How well do first-principles methods describe LaPt3P (P4/nmm)?

Band gap: calculated: r²SCAN 0.00 eV | expt.: 0 eV (antiperovskite-based tetragonal, a metal, no gap)